Simulation summary

LaRuRhAs2 in I-4m2
functional: r²SCAN
σ_abs/V for a small spherical nanoparticle in water at λ = 400–700 nm: 17 μm²/μm³
σ_abs/V for a small spherical nanoparticle in water at λ = 700–1350 nm: 6.4 μm²/μm³

NbMnAu2 in P4/mmm
functional: r²SCAN
incompressibility: 151 GPa

Sr3Mg4Ge4 in Immm
functional: r²SCAN
perceptual lightness L*: 77
a* (CIELAB colour): 1
colour coordinate b*: -8
CIELAB chroma: 8

Ta7Al6 in R-3m
functional: r²SCAN
distance between nearest tantalum atoms: 2.46 Å
distance between nearest aluminum atoms: 2.56 Å
minimum tantalum–aluminum bond distance d_min: 2.68 Å

Cs3La3US8 in R-3m
functional: r2SCAN+rVV10
me* (DOS): 2.6 m_e
CB effective density of states at 300 K: 1e+20 cm⁻³
energy of the next same-spin conduction band above the lowest conduction band: 0.21 eV
E_CBM(opposite spin) − E_CBM: 0.65 eV
hole effective mass mh*: 3.2 m_e
hole DOS effective mass: 2.0 m_e

TlBSe4 in C2/c
functional: r2SCAN+rVV10
electron band mass: 0.63 m_e

Ag2Au3Ge in P2_1/m
functional: r²SCAN
Ag 4d PDOS at EF (states/eV/Ag atom): 0.046
Au 5d PDOS at EF (states/eV/Au atom): 0.072
Ge 4s PDOS at EF (states/eV/Ge atom): 0.062
Ge 4p PDOS at EF (states/eV/Ge atom): 0.42

Bi2Se2IBr in P3m1
functional: HSE
calculated energy gap: 1.73 eV